DFT results

amorphous Ga-Zn-O with Ga:Zn = 5:1, Ga atom (bonded to 4 O; 3.43 Å from the defect) at an O vacancy holding one H (charge -1; as H on metal; the missing O was bonded to 2 Ga and 1 Zn; nearest metals Ga at 1.6 Å, Ga at 1.6 Å, Zn at 2.3 Å, Ga at 2.9 Å and Ga at 3.1 Å) by HSE06 on r2SCAN geometries (remark: such values missed their lab check; a learned potential made the glass; metals trap two of the electrons; the sign means little, as η is near 1) => gallium-71 quadrupolar coupling C_Q 12.3 MHz
amorphous In-Ga-O with In:Ga = 1:5, Ga atom (with a share of the trapped electrons; neighbours O at 1.91, 1.92 and 1.96 Å; nearest metal Ga at 2.48 Å; 1.51 Å from the defect) at an O vacancy (charge 0; the missing O was bonded to 3 Ga; nearest metals Ga at 1.5 Å, Ga at 1.5 Å, Ga at 3.4 Å, Ga at 3.7 Å and Ga at 3.7 Å) by DFT (r2SCAN) (remark: such values missed their lab check; a learned potential made the glass; includes a lasting rearrangement of the glass) => gallium-71 quadrupolar coupling C_Q -28.8 MHz, EFG asymmetry parameter η 0.38
amorphous-phase Ga2O3, Ga atom (bonded to 4 O at 1.84 to 1.86 Å) (the lower in coupling of 2 such), defect-free, melt-quenched sample 8 by HSE06 on r2SCAN geometries (remark: such values missed their lab check; a learned potential made the glass) => gallium-71 quadrupolar coupling C_Q -22.8 MHz